First-principles data

At the binary-encounter-Bethe (BEB) theory on Hartree-Fock orbitals with an ωB97M-V threshold level, gaseous BF3(NH3) (name: amminetrifluoroboron) (remark: not checked against measurements; its ionization threshold is unsure) shows an electron-impact ionisation rate coefficient for Maxwellian electrons at kT = 2 eV of 1.6e-17 m³/s, an electron-impact ionisation rate coefficient for Maxwellian electrons at kT = 3 eV of 2.6e-16 m³/s, an electron-impact ionisation rate coefficient for Maxwellian electrons at kT = 5 eV of 3.1e-15 m³/s and an electron-impact ionisation rate coefficient for Maxwellian electrons at kT = 10 eV of 2.7e-14 m³/s.

According to binary-encounter-Bethe (BEB) theory on Hartree-Fock orbitals with an ωB97M-V threshold, gaseous SnBr3I (name: tribromoiodotin) (remark: not checked against measurements) has an electron-impact ionisation rate coefficient for Maxwellian electrons at kT = 2 eV of 6.2e-16 m³/s, an electron-impact ionisation rate coefficient for Maxwellian electrons at kT = 3 eV of 5.2e-15 m³/s, an electron-impact ionisation rate coefficient for Maxwellian electrons at kT = 5 eV of 3.3e-14 m³/s and an electron-impact ionisation rate coefficient for Maxwellian electrons at kT = 10 eV of 1.6e-13 m³/s.